With PET-MAD-S 1.6 (machine-learned potential), we obtain for K2AgYI6 (space group R3, #146) a formation energy per atom of -1.53 eV/atom.
Calculations on Co2FePb (space group Fm-3m, #225) with AM05 yield a formation energy per atom of 0.34 eV/atom.